First-principles data

| Formula | Space group | Case | Theory | Remark | Electron effective mass [m₀] | measured |
|---|---|---|---|---|---|---|
| GeSiO4 | P21 | - | DFT-PBE | - | 0.64 | - |
| Al2In2ScYN6 | P3m1 | uniaxial ε_[0001] = +1%, ε⊥ = 0 | DFT-PBEsol | - | 0.51 | - |
| CuNaH2Te2 | Pccm | - | WC | doubtful | 0.47 | - |
| Sn3SiS8 | R-3m | - | DFT (LDA) | - | 0.40 | - |
| MoZnBa2O6 | Fm-3m | (001) plane strained biaxially by -0.75% | DFT-PBEsol | doubtful | 1.41 | - |
| Cd2Mg3S3Se2 | R3m | - | DFT (r2SCAN) | - | 0.21 | - |
| AlB3N2As2 | Pmm2 | at 4 GPa | GLLB-SC | - | 0.45 | - |
| GaLaSrO4 | I4mm | (110) plane strained biaxially by -0.75% | DFT-PBEsol | - | 0.63 | - |
| Hf2ZrTiO8 | I-42m | -1.6% uniaxial strain along [100] | DFT-PBE | - | 2.77 | - |
| NiScAs | F-43m | - | DFT-PBEsol | - | 1.01 | - |
| AlScYN3 | P3m1 | - | LDA (VWN) | doubtful: the gap is so narrow that the bands may be inverted | 0.28 | - |
| AgYSTe | Pmm2 | (001)-plane biaxial strain: +2%, cell clamped out of plane | DFT (r2SCAN) | doubtful | 0.48 | - |
| 4H-SiC | P63mc | - | DFT-PBEsol | - | 0.35 | electron mass = 0.36 m_e (4H, 300 K) |
| ZnBe3SSe3 | R3m | - | DFT (LDA) | - | 0.42 | - |
| PbTi2Sr3O9 | P4/mmm | - | revPBE+U | - | 0.31 | - |
| CaLa2S4 | I-42d | - | DFT-PBEsol | - | 0.54 | - |